Calculated properties

GdO12Sc4Y3 (Pm) / PBEsol / crystal density: 5.454 g/cc / ⟨d_NN⟩: 2.108 Å / a-axis lattice constant: 5.404 Å / length of lattice vector b: 7.876 Å / cell length c: 5.692 Å / lattice angle β of the conventional cell: 90.01 deg
BaO8P2Sc (P-3m1), neutral interstitial barium, 36-site supercell, all Δμ = 0 relative to the elemental phases / HSE06 (remark: doubtful: it includes the strain energy of another functional's geometry) / E_form: -10.13 eV
orthorhombic Cu2GeSe3 / LDA / electronic DOS in a window of about ±0.4 eV centered on the Fermi energy: 0.202 states/eV per atom
Ag2SrZn (R-3m), (11-20) facet, thickness t = 6.8 Å / PET-OMat-S (machine-learned potential) / surface energy: 0.62 J/m²
Co3Ni4Al7 (P4mm) / EAM (force field) / K_0: 114 GPa
NbPd2 (Immm), tungsten substitutional on niobium, doped with 11.1% tungsten / optB88-vdW / electronic DOS in a window of about ±0.4 eV centered on the Fermi energy: 0.625 states/eV per atom
Mo3S2Se3Te (Cm), sheet, 2-layer stack / SG4 / computed lowest direct bandgap: 0.818 eV
FrH2Na (P4/nmm), neutral vacant hydrogen site (4-fold site), 32-site supercell, all Δμ = 0 relative to the elemental phases / BEEF-vdW (remark: doubtful: it includes the strain energy of another functional's geometry) / E_form: 1.01 eV
Sn3Si13 (Pm), Bi substituting for Sn (site 2 of 3), 1 in 6 / PET-OMat-S (machine-learned potential) / ΔE_sub: 0.93 eV
CaO (P63/mmc), (11-20) surface, 9.9 Å film / HSE06 / surface energy: 0.82 J/m² [observed: CaO (Fm-3m): mean surface energy 1.31 J/m² (298 K, surface enthalpy)]
diamond cubic Sn, yttrium on a lattice site, 1 in every 32 substituted / r2SCAN+D3(BJ) (remark: doubtful) / electronic DOS in a window of about ±0.4 eV centered on the Fermi energy: 0.208 states/eV per atom
BaIrCu (C2/m), Ca substituting for Ba, 1 in 12 / r²SCAN / a-axis lattice constant: 11.69 Å / length of lattice vector b: 4.438 Å / cell length c: 6.111 Å / average distance from the impurity site to the 11 nearest atoms: 3.322 Å / relative change in volume per atom: -1.334 %